{"formula": "tetragonal Sr3TiVO7", "sg": "I4mm, No. 107", "xc": "r²SCAN+U and PBEsol+U", "maximum polar-mode LO frequency ωLO [1/cm]": 729}
{"formula": "monoclinic Ca5Ge2N6", "sg": "C2/c, No. 15", "case": "n-type carriers", "xc": "r²SCAN + SOC", "thermopower S with 1e+18 carriers/cm³ at 900 K [μV/K]": -499, "thermopower S with 1e+19 carriers/cm³ at 900 K [μV/K]": -304, "thermopower S with 1e+20 carriers/cm³ at 900 K [μV/K]": -136}